* MgZr2Ti in P4/mmm, #123: N12-SX computed energy band gap 0.0 eV
* ScZrTaO6 in P42nm: B1WC computed energy band gap 4.7 eV
* ordered In0.5Al0.5P in P-4m2, #115, +3% biaxial strain in the (001) plane: HSE06 computed energy band gap 2.3 eV; vs experimental value: In0.5Al0.5P (alloy, F-43m): smallest direct gap 2.61 eV (film, 6e+17 carriers per cm³, p-type cladding layer in laser structure, photoreflectance)
* ordered Al0.2In0.4Ga0.4As in Cm, #8: HISS computed energy band gap 1.5 eV